1. oxygen vacancy occupied by one hydrogen atom in low-density amorphous InGaZnO4 (ρ = 5.24 g/cm³): HISS (remark: a learned potential made the glass; not checked against measurements; some of its traps are shallow in r2SCAN, and may ionise in a larger cell) spread (1σ) of the +1/-1 defect transition level over sites 0.28 eV, σ of ε(+1/-1) over sites, after any downhill hop at each charge 0.29 eV
2. Mo((CH3)3CN)2 adsorbed on Si-terminated tetragonal MoSi2(112): rev-vdW-DF2 shortest Mo–Si bond length between adsorbate and surface 2.51 angstrom, shortest Mo(adsorbate)–Mo(surface) bond length 3.14 angstrom, shortest N–Si bond length between adsorbate and surface 1.72 angstrom, shortest N–Mo bond length between adsorbate and surface 2.38 angstrom, longest C-C bond length in the adsorbate 1.54 angstrom, maximum Mo-N bond length within the adsorbate 2.12 angstrom
3. α-cristobalite SiO2(101) with 4.9 single silanols per nm², reaction O-H* + B2H6 → O-B2H5* + H2 (first ligand exchange), 1.63 nm² cell: transition-state theory on RPBE//r2SCAN+rVV10 (remark: r2SCAN+rVV10 missed its lab check on barriers; a lower path may exist; other bonds change too) log10 of the gas-surface reaction rate in s⁻¹ per free site at a reactant gas pressure of 1 Torr and 100 °C -13.6, log10 of the gas-surface reaction rate in s⁻¹ per free site at a reactant gas pressure of 1 Torr and 200 °C -10.3, log10 of the gas-surface reaction rate in s⁻¹ per free site at a reactant gas pressure of 1 Torr and 300 °C -8.1, log10 of the gas-surface reaction rate in s⁻¹ per free site at a reactant gas pressure of 1 Torr and 400 °C -6.6
4. amorphous oxide of In and Zn in the atomic ratio 1:2, O atom (bonded to 1 In and 3 Zn; 3.19 Å from the defect) at interstitial H (charge +1; as a hydroxyl; nearest metals Zn at 2.4 Å, Zn at 2.6 Å, Zn at 2.6 Å, In at 2.7 Å and In at 2.8 Å): LAK on r2SCAN geometries (remark: such values missed their lab check; a learned potential made the glass) ¹⁷O quadrupole coupling constant (C_Q) 2.12 MHz
5. B3 AlAs, Gd dopant on an Al site (Gd_Al): DD-RSH-CAM closest gadolinium–arsenic distance, charge state +2 2.82 angstrom, off-centre displacement of the Gd atom at charge +2 1.04 angstrom, closest gadolinium–arsenic distance, charge state 0 2.72 angstrom, off-centre displacement of the Gd atom at charge 0 0.20 angstrom
6. C2H5* dissociation into CH3* and CH2* on Cu(111): rev-vdW-DF2 length of the breaking C-C bond at the TS 2.34 angstrom, ν_imag of the transition state (magnitude, slab frozen) 249 cm-1, net Bader charge of the adsorbate at the transition state -0.45 e, ZPE correction to Ea,fwd -0.11 eV
7. hexagonal GaN, Li dopant on a Ga site (Li_Ga), charge -2: PBEsol Li self-force constant along the softest principal axis 5.4 eV/Å², intermediate principal value of the onsite force-constant tensor Φii of the lithium atom 5.9 eV/Å², largest eigenvalue of the on-site force-constant matrix of Li 5.9 eV/Å²
8. surface-hydroxylated α-Al2O3(0001) with bridge-bonded OH at an areal density of 15.3 nm⁻², band of the symmetric C-H stretch of CH3 bonded to Si (3 modes per cell) at the reacting site after the step O-H* + SiMe3Cl → O-SiMe3* + HCl, 1.4 nm² cell: PBEsol (remark: not checked against measurements; the product may have lower forms; rough, from few k-points) in-plane IR intensity per cell (x + y) 24 km/mol
9. amorphous oxide of In and Zn in the atomic ratio 2:1, O atom (neighbours Zn at 1.93 Å (which has 4 O), In at 2.18 Å (5 O), In at 2.22 Å (5 O), In at 2.44 Å (6 O); 2.55 Å from the defect) at interstitial H (charge -1; as H on metal; nearest metals In at 1.9 Å, In at 2.1 Å, In at 3.6 Å, In at 3.7 Å and In at 3.8 Å): HSE06 ΔSCF on r2SCAN geometries (remark: not checked against measurements; a learned potential made the glass; usually not the lowest form at this charge; without the cell's charged background, about 0.2 eV higher per unit of positive charge) O 1s XPS binding energy shift vs. the mean over O atoms in the defect-free film -0.54 eV
10. F-substituted hydroxylated β-Ga2O3(010) (5.8 OH/nm² replaced, out of 5.8 terminal and 5.8 bridging OH/nm²), removal of one surface atom as GaF3(g), 1.37 nm² cell: RPBE//r2SCAN+rVV10 (remark: not checked against measurements; an upper bound) E_rem, lowest value among the sites found, any ligands sourced from the surface 2.94 eV
11. Al-substituted 4H-SiC (P63mc, 2.78% of Si atoms replaced, dopant density 1.3×10²¹ cm⁻³), periodic array of neutral dopants, site beside 4 C (hexagonal), at the undoped r2SCAN lattice, site symmetry 3m, no spin-orbit coupling: r²SCAN (remark: not checked against measurements; another form is close in energy, and other methods may prefer it) valence band maximum relative to the Fermi level 0.168 eV, conduction band minimum relative to the Fermi level 2.737 eV
12. a-SiN:H with 20 at.% H (Si44N62H26 model), reaction Si-H + H2O → Si-OH + H2 of one molecule with one Si-H bond, at one 1.48 Å bond picked as typical, with the attacked Si bonded to H at 1.48, N at 1.74, N at 1.75 and N at 1.78 Å, and the leaving H to 1 Si, at the transition state: r2SCAN+rVV10 (remark: the glass is a bond-switching model) net Bader charge of the silicon atom under attack 3.06 e, Bader charge on the leaving H atom -0.51 e, Bader charge q of the O from the incoming molecule -1.32 e, transferred-H Bader charge 0.43 e
13. Si vacancy on Mo/Si-terminated A15 Mo3Si(100), ideal cut, lowest-energy termination: r2SCAN + transition-state theory with r2SCAN vibrations (remark: this method missed its lab check on pure metals' adatoms; a lower path may exist) log10 of the defect diffusion coefficient in cm²/s at 300 °C along the faster of two orthogonal surface directions -23.4, common logarithm of the thickness–diffusivity product δD (cm³/s) for surface mass transport at 100 °C, stoichiometric crystal, faster of two perpendicular surface directions -82.8, common logarithm of the thickness–diffusivity product δD (cm³/s) for surface mass transport at 300 °C, stoichiometric crystal, faster of two perpendicular surface directions -56.3, common logarithm of the thickness–diffusivity product δD (cm³/s) for surface mass transport at 400 °C, stoichiometric crystal, faster of two perpendicular surface directions -48.9
14. polar Pca2₁ phase of ZrO2 with 6.25 cat.% Ti, (111) film at -2% biaxial strain, one quasi-random Zr30Ti2O64 cell, uniform polarization reversal through the tetragonal structure: PBEsol (remark: the same calculation in r2SCAN+rVV10 missed its lab check; real films switch at far lower fields) intrinsic coercive field from the maximum slope of the switching path, forward 8.4 MV/cm, backward-switching intrinsic Ec, from the steepest gradient of the energy–polarization path 7.7 MV/cm
15. CH2 adsorbed on bare Si(100), with buckled dimers (p(2×2)), coverage 0.85 per nm², intact: r2SCAN+rVV10 slab deformation energy 0.33 eV, deformation energy of the adsorbate 0.21 eV, adsorbate-surface interaction energy E_int at the adsorbed geometry -5.36 eV, nonlocal dispersion contribution to the adsorption energy -0.10 eV, ZPE change on adsorption 0.22 eV, highest-frequency harmonic mode of the adsorbate 3144 cm-1
16. CH3N(C)CH3* + O* → CH3N(C)CH2* + OH* on Ru(0001): r2SCAN+rVV10//rev-vdW-DF2 (remark: the same calculation in rev-vdW-DF2 missed its lab check) ΔE‡ from the separately adsorbed reactants 1.91 eV